First-principles data

r2SCAN predicts that Ba2NiCuP2 (P-6m2) has a plasma frequency of 3.07 eV, a rms Fermi velocity of 5.33 ×10⁵ m/s, a resistivity times mean free path of 29.2 ×10⁻¹⁶ Ω m², a lowest plasma frequency of 0.26 eV, a highest plasma frequency of 3.76 eV and a resistivity times mean free path along best axis of 19.6 ×10⁻¹⁶ Ω m².

r2SCAN predicts that Ca2LaAg (P4mm) has a net magnetic moment of 0.18 μB/atom.

r2SCAN gives Sr2Pd4Si3 (Cmce) a unscreened plasma energy of free electrons of 3.43 eV, a least unscreened plasma energy over polarisations of 3.33 eV, a lowest plasmon of 14.06 eV, a plasmonic quality −ε1/ε2 at 633 nm of 0.46, a sunlight absorbed by an opaque piece of 42 % and a daylight through a 10 nm film of 37 %.

r2SCAN gives RhNb3(PO4)6 (R3) a formation energy of -2.45 eV/atom.